Computed values

the reaction Mo(PhEt)2* + O* → Mo(PhEt)* + cyclo[C(CH2CH3)(O)CHCHCHCHCH]* on Mo(110) precovered with 4.6 O per nm², 1.75 nm² cell, PhEt: ethylbenzene by rev-vdW-DF2 (remark: this method missed its lab check on clean surfaces' barriers; only an estimate, as no saddle converged) => E_TS − E_IS, with the reactants adsorbed separately as the initial state 1.30 eV
α-quartz silicon dioxide (P3_221, trigonal), substitutional rhenium impurity at the silicon site (Re_Si), total magnetization (μB): 1 for q = +2, 2 for q = +1 by DD-r2SCAN => (+/2+) defect level above the top of the valence band 2.71 eV, (+/2+) defect level below the bottom of the conduction band 7.87 eV
amorphous InGaZnO4 quenched at 270 K/ps, O atom (bonded to 1 In, 1 Ga and 2 Zn; to 1 In, 1 Ga and 1 Zn without the defect; 2.50 Å from the defect) at interstitial H (charge -1; as H on metal; nearest metals Zn at 1.7 Å, In at 1.8 Å, Ga at 2.5 Å, Zn at 3.3 Å and Zn at 3.3 Å) by HSE06 on r2SCAN geometries (remark: such values missed their lab check; a learned potential made the glass; usually not the lowest form at this charge) => ¹⁷O quadrupole coupling C_Q (eQV_zz/h) 4.38 MHz
hexagonal ScRu6P4 (P-6m2, hexagonal), r2SCAN-relaxed structure by r2SCAN => ballistic-limit conductance per cross-sectional area, current crossing the (0001) plane 0.601 ×10¹⁵ S/m², ballistic-limit conductance per cross-sectional area, current crossing the (10-10) plane 0.241 ×10¹⁵ S/m², ballistic-limit conductance per cross-sectional area, current crossing the (11-20) plane 0.241 ×10¹⁵ S/m², ballistic-limit conductance per cross-sectional area, current crossing the (10-11) plane 0.522 ×10¹⁵ S/m²